Calculated properties

[LDA on PBEsol geometries] Rh2Si (Pnma), randomly placed Si vacancies, 6.2 per 100 lattice sites, or 19% of the Si sites (remark: the perfect host distorts too): N(EF) = 0.74 states/(eV atom)
[RPBE] cubic iron (No. 229), in shear on (110) along [1-10], other stresses relaxed (remark: functionals differ widely for this metal): τ_true(γ = 17.5%) = 6.72 GPa, τ_true(γ = 21%) = 6.71 GPa, τ_true(γ = 24.5%) = 6.77 GPa, τ_true(γ = 26.2%) = 6.66 GPa, τ_true(γ = 28%) = 6.38 GPa
[r2SCAN on HSE06 geometries] rutile tin dioxide, silicon substituting for tin (Si_Sn), charge +1, spin 1/2, about C2v symmetry, nucleus: Si with 5 O at 1.74 to 1.82 Å, part of the defect, 2.13 Å from the atom with the most spin: integrated spin magnetization in the atom's Voronoi volume = -0.011 electrons
[PBEsol + Kubo-Greenwood] Ni2Si (Pnma), randomly placed Si atoms on Ni sites, 3.1 per 100 lattice sites, or 5% of the Ni sites, atoms at rest, averaged over directions (remark: not checked against measurements): electrical resistivity in the T → 0 limit = 43.4 μΩ cm, concentration-normalised residual resistivity of the defects = 14 μΩ cm per % of sites
[transition-state theory on r2SCAN+rVV10] pristine (100) surface of TiN, reaction Ru(EtCp)2 → C14H17Ru* + H* (by C-H scission, on the surface's metal atoms; Ru(EtCp)2 = bis(ethylcyclopentadienyl)ruthenium) at a full inhibitor layer of isopropanol (bound by iPrOH → C3H7O* + ½ H2; 5.0 per nm²), less one molecule per cell,, 1.78 nm² cell, gas at 10 Pa (remark: not checked against measurements; with estimated vibrations): Arrhenius activation energy for reaction from the adsorbed state (250 °C) = 1.95 eV, log10 of the frequency factor for reaction of the adsorbed molecule in s⁻¹ at 250 °C = 13.5, log10 k_fwd (k_fwd in s⁻¹, adsorbed reactant) at 250 °C = -5.3, log10(k_rev/s⁻¹) at 250 °C = 2.9, log10 of the reactive sticking coefficient at 250 °C = -18.0
[RPBE] cubic Al-Y compound Al2Y (No. 227), interstitial yttrium (Y_i) (remark: the same calculation in r2SCAN missed its lab check on diffusion in compounds; its lowest form is Y on Al's site plus Al interstitial; a lower path may exist): migration barrier Em = 1.59 eV, diffusion activation energy Q, E_f + Em, stoichiometric composition at 300 °C = 6.12 eV, migration barrier relative to the lowest metastable state along the path = 0.11 eV
[DFT-PBEsol] otherwise H-terminated Si(001)-2×1, band of the rock of BH2 bonded to Ge and Si (one mode per cell) at the reacting site after the step BH3(g) → BH2* + H* (at the two atoms of one dimer (bare Si and bare Ge)), 2.4 nm² cell (remark: the product may have lower forms): harmonic vibrational wavenumber ν̃ = 528 cm^-1
[ωB97M-V//ωB97X-D3(BJ)] gaseous RhOI, name: iodooxorhodium (remark: not checked against measurements; probably a little low, as the bonds to iodine come out too short): vertical EA = 2.49 eV, vertical detachment energy (VDE) of the anion = 3.33 eV
[DFT (r2SCAN)] an extra Ir atom in amorphous Si3N4, charge +3, mean over cells' lowest sites (remark: a learned potential made the glass; charge or spin leaves the guest in some cells; an electronic state is unsure; the guest binds to a flaw of the glass in some cells): Bader charge of Ir = 0.87 e, net spin magnetization = 0 μ_B
[r2SCAN ΔSCF on r2SCAN+rVV10 geometries] clean C54 TiSi2(001) surface, C atom (in C2H6NSn; bonded to 3 H and N, and to Ti of the surface) of reacted Sn(NMe2)4 (split into C2H6NSn (on Si and Ti), 2 × C2H6N (on Ti) and C2H6N (on Si)), coverage 0.64 per nm² (remark: its lab check passed, but had no case like this; the thin slab distorts; the surface is metastable, as it has a lower form; other products may be lower): C 1s binding energy (referenced to the Fermi level, calibrated to one measured line) = 285.80 eV
[r2SCAN + Boltzmann transport with a constant mean free path] monoclinic platinum bismuth iodide Pt5Bi8I3 (No. 12), r2SCAN structure, axes b < c < a (remark: this method missed its lab check; without dispersion, so weakly bound layers or chains may lie too far apart; so anisotropic that a polycrystal's value can lie far from the mean): apparent carrier concentration from the magnitude of the mean Hall coefficient at 295 K = 0.292 ×10²² cm⁻³, μH/λ at 295 K (mean free path λ in nm) = 4.20 cm²/Vs
[r2SCAN+rVV10//rev-vdW-DF2] dissociation of adsorbed Al(CH3)F into adsorbed Al(CH3) and F on the Al/Ni-terminated NiAl(110) surface (remark: the same calculation in rev-vdW-DF2 missed its lab check; the top lies below the separated reactants or products): intrinsic activation energy of the surface step, from the adsorbed reactant = 0.83 eV